Calculated properties

[r²SCAN+D4] Y3N2F2 (space group #166): bulk modulus K = 127 GPa